{"compound": "monoclinic ZrO2", "space_group": "P21/c", "system": "substitutional H on the O site, Wyckoff position 4e, coordinated by 3 Zr and 1 O at an average distance of 2.21 Å", "method": "DFT-r2SCAN", "Bader charge of the H atom in charge state +1 [e]": -0.63, "Bader charge of the H atom in charge state -1 [e]": -0.69}
{"compound": "hexagonal La2O3", "space_group": "P-3m1", "system": "interstitial H", "method": "DFT-r2SCAN", "Bader charge of the H atom in charge state +1 [e]": 0.52, "Bader charge of the H atom in charge state -1 [e]": -0.61}